We ran r²SCAN shifted to the HSE06 gap on RbAg2AsO4 (I-42m) and found that its refractive index at 589 nm (across c) is 1.94 and its refractive index at 589 nm (along c) is 1.90.
We ran r2SCAN on K$_2$La$_2$IrO$_7$ (R$\bar{3}$c, rhombohedral) and found that its quadrupole coupling size (La) is 70.6 MHz and its highest NQR line (La) is 15.1 MHz.
We ran r²SCAN+rVV10 on La$_2$GeSe (C2/c, monoclinic) and found that its electrons per atom (filled shells, La 5d) is 2.0, its electrons per atom (filled shells, La 4f) is 0.1, its band centre from the Fermi level (filled shells, La 4f) is -1.42 eV, its electrons per atom (filled shells, Ge 4s) is 1.4, its band centre from the Fermi level (filled shells, Ge 4s) is -7.18 eV and its electrons per atom (filled shells, Ge 4p) is 3.1.
When MnRhPtGa (I$\bar{4}$m2, tetragonal) is calculated with r2SCAN, the absorption of a small sphere in water (400 to 700 nm) is 11 μm²/μm³ and the absorption of a small sphere in water (700 to 1350 nm) is 3.4 μm²/μm³.
As measured, RhSbS (P213) has a density of 7.79 g/cm³ (pyrite type, 298 K, ordered, X-ray density). When RhSbS (P213) is calculated with r2SCAN, the shear modulus is 81.0 GPa, the Young's modulus is 201 GPa, the Poisson ratio is 0.24, the density is 7.63 g/cm³, the hydrostatic bulk modulus is 131 GPa and the universal anisotropy index is 0.20.
We ran r2SCAN on Cs$_2$TlRh$_3$F$_{12}$ (R$\bar{3}$m, rhombohedral) and found that its formation energy is -2.15 eV per atom.
We ran r²SCAN+rVV10 on GaPH$_4$Cl$_4$ (I4$_1$/a, tetragonal) and found that its electron mass (in the ab plane) is 0.69 m_e and its electron mass (along c) is 0.43 m_e.
We ran r2SCAN on CuNi2B (C2/m, #12) and found that its quadrupole coupling size (B) is 0.212 MHz and its highest NQR line (B) is 0.106 MHz.
When Co$_2$Ti$_3$Sb(PO$_4$)$_6$ (P1, triclinic) is calculated with r²SCAN+U, the elastic constant (C44) is 44.8 GPa, the elastic constant (C55) is 44.9 GPa, the elastic constant (C66) is 48.8 GPa, the elastic constant (C14) is 3.0 GPa, the elastic constant (C15) is -5.5 GPa and the elastic constant (C16) is -5.6 GPa.
We ran r²SCAN+rVV10 on C$_9$H$_{12}$ClN$_3$O$_4$ (P$\bar{1}$, triclinic) and found that its electrons per atom (filled shells, N 2p) is 3.2, its band centre from the valence band top (filled shells, N 2p) is -6.66 eV, its electrons per atom (filled shells, Cl 3p) is 5.7 and its band centre from the valence band top (filled shells, Cl 3p) is -0.65 eV.
When NbCaN2 (R-3m, #166) is calculated with r2SCAN, the states at the Fermi level per eV per atom of its element (Ca 3d) is 0.16, the states at the Fermi level per eV per atom of its element (Nb 4d) is 1.08 and the states at the Fermi level per eV per atom of its element (N 2p) is 0.16.
When CuAl$_2$Si$_2$O$_7$F$_2$ (Pnma, orthorhombic) is calculated with r²SCAN+U, the net magnetic moment is 0.00 μB per atom.
When Sr2MgNi16 (R3m) is calculated with r2SCAN, the plasma frequency is 2.95 eV, the rms Fermi velocity is 2.10 ×10⁵ m/s, the resistivity times mean free path is 18.0 ×10⁻¹⁶ Ω m², the lowest plasma frequency is 2.86 eV, the highest plasma frequency is 2.99 eV and the resistivity times mean free path along best axis is 17.3 ×10⁻¹⁶ Ω m².
We ran r2SCAN on MgAu$_2$Zn$_4$ (R$\bar{3}$m, rhombohedral) and found that its electrons per atom (filled shells, Au 5d) is 9.8, its band centre from the Fermi level (filled shells, Au 5d) is -5.44 eV, its electrons per atom (filled shells, Zn 3d) is 10 and its band centre from the Fermi level (filled shells, Zn 3d) is -7.72 eV.
We ran r2SCAN on CaIr2As2 (P4/nmm) and found that its states at the Fermi level per eV per atom of its element (Ca 3d) is 0.24, its states at the Fermi level per eV per atom of its element (Ir 5d) is 0.37, its states at the Fermi level per eV per atom of its element (As 4s) is 0.044 and its states at the Fermi level per eV per atom of its element (As 4p) is 0.25.
When Ba$_2$SrCaPt (P4/mmm, tetragonal) is calculated with r2SCAN, the volume is 46.0 Å³ per atom.
We ran r²SCAN+rVV10 on Sn3As2Se6 (P-3) and found that its elastic constant (C15) is -1.0 GPa.
When ThAsS (P4/nmm, tetragonal) is calculated with r2SCAN, the field gradient Vzz (Th) is -7.58 ×10²¹ V/m², the field gradient's asymmetry (Th) is 0.00, the quadrupole coupling size (Th) is 570 MHz, the highest NQR line (Th) is 171 MHz, the field gradient Vzz (As) is -20.9 ×10²¹ V/m² and the field gradient's asymmetry (As) is 0.00.
We ran r²SCAN+rVV10 shifted to the HSE06 gap on C$_{13}$H$_{10}$N$_2$O$_3$ (P$\bar{1}$, triclinic) and found that its refractive index at long wavelengths is 1.88, its electronic permittivity is 3.55, its refractive index at 589 nm is 1.99, its birefringence at long wavelengths is 0.476, its birefringence at 589 nm is 0.625 and its Abbe number is 8.1.
When AlVO$_4$ (C222$_1$, orthorhombic) is calculated with r2SCAN, the electrons per atom (filled shells, Al 3p) is 0.6, the band centre from the valence band top (filled shells, Al 3p) is -3.08 eV, the electrons per atom (filled shells, V 3d) is 2.9, the band centre from the valence band top (filled shells, V 3d) is -3.25 eV, the electrons per atom (filled shells, O 2p) is 4.9 and the band centre from the valence band top (filled shells, O 2p) is -2.10 eV.
When Ca$_2$Ir$_2$Sn (Immm, orthorhombic) is calculated with r2SCAN, the calculated band gap with spin-orbit coupling is 0.00 eV.
When Hf$_4$Pd$_{15}$Au (P4/mmm, tetragonal) is calculated with r2SCAN, the permittivity at 633 nm (ε1) is 24 and the permittivity at 633 nm (ε2) is 27.
We ran r²SCAN+rVV10 on ScSb$_3$Te$_6$ (R$\bar{3}$m, rhombohedral) and found that its shear modulus is 19.0 GPa, its Young's modulus is 47.0 GPa, its Poisson ratio is 0.24, its density is 6.03 g/cm³, its hydrostatic bulk modulus is 27.8 GPa and its universal anisotropy index is 1.4.
We ran r²SCAN + spin-orbit coupling on MgCdTe$_2$ (P$\bar{4}$m2, tetragonal) and found that its valence split off energy is 0.82 eV, its valence spin splitting is 0.00 meV, its conduction spin splitting is 0.00 meV and its conduction spin splitting coefficient α is 0.07 eV Å.
We ran r2SCAN on Sn4Cu9Nd (I4/mcm, #140) and found that its electrons per atom (filled shells, Sn 5p) is 3.3 and its band centre from the Fermi level (filled shells, Sn 5p) is -3.92 eV.
When CaPdSb$_2$ (Cmcm, orthorhombic) is calculated with r²SCAN+rVV10, the volume is 25.1 Å³ per atom.
We ran r2SCAN on Fe7Ir (Im-3m) and found that its net magnetic moment is 2.50 μB per atom.
When Mg5Ga4Al4 (I4/m) is calculated with r2SCAN, the resistivity times mean free path along worst axis is 16.0 ×10⁻¹⁶ Ω m².
When Tl$_4$CaMn$_3$F$_{12}$ (Im$\bar{3}$m, cubic) is calculated with r²SCAN+U, the calculated band gap is 3.06 eV.
When La$_2$Pt$_4$AuAl$_3$ (P$\bar{4}$m2, tetragonal) is calculated with r2SCAN, the electrons per atom (filled shells, Au 5d) is 9.6, the band centre from the Fermi level (filled shells, Au 5d) is -4.91 eV, the electrons per atom (filled shells, Al 3p) is 2.1 and the band centre from the Fermi level (filled shells, Al 3p) is -3.46 eV.
When FrK2Au3Bi2 (R-3m) is calculated with r²SCAN + spin-orbit coupling, the valence spin splitting is 0.00 meV, the valence spin splitting coefficient α is 0.00 eV Å, the conduction spin splitting is 0.00 meV and the conduction spin splitting coefficient α is 0.00 eV Å.
When Pd$_5$SnP (P4/mmm, tetragonal) is calculated with r2SCAN, the nearest neighbours (Pd–P) is 2.43 Å and the nearest neighbours (Pd–Sn) is 2.80 Å.